## bare bixbyite Y2O3(111), recoil ejection of O from the surface, PKA: outermost O with 3 O–Y bonds to the surface, E_PKA = 10.19 eV, direction: outward normal, cell: 1.94 nm², temperature: 0 K, one trajectory
r2SCAN molecular dynamics results
normal translational energy En of O at time 4.94 fs: 9.10 eV
normal translational energy En of O at time 10.41 fs: 6.68 eV
normal translational energy En of O at time 15.8 fs: 4.57 eV
normal translational energy En of O at time 23.86 fs: 2.83 eV
normal translational energy En of O at time 33.86 fs: 1.98 eV
normal translational energy En of O at time 43.33 fs: 1.64 eV

## O-modified TiN(100) (N → 2 O, 11.2 per nm²), initially bare, recoil ejection of O from the surface, individual trajectory of oxygen recoiling perpendicularly outward from 0.08 Å below the slab's highest atom, initial kinetic energy 11.31 eV, 2 O–Ti bonds to the surface, 0 K, 0.71 nm² cell
r2SCAN molecular dynamics results
normal translational energy En of O at time 4.71 fs: 9.91 eV
normal translational energy En of O at time 9.97 fs: 7.06 eV
normal translational energy En of O at time 15.22 fs: 4.71 eV
normal translational energy En of O at time 22.88 fs: 3.17 eV
normal translational energy En of O at time 31.93 fs: 2.16 eV
normal translational energy En of O at time 42.42 fs: 1.48 eV

## hydroxylated m-HfO₂(-111) (terminal OH 2.3 nm⁻², bridging OH 2.3 nm⁻²), recoil ejection of O from the surface, individual trajectory of oxygen recoiling perpendicularly outward from 1.75 Å below the slab's highest atom, initial kinetic energy 10.97 eV, 3 O–Hf bonds to the surface, 0 K, 1.31 nm² cell
r2SCAN molecular dynamics results
normal translational energy En of O at time 54.88 fs: 1.35 eV
normal translational energy En of O at time 66.88 fs: 1.18 eV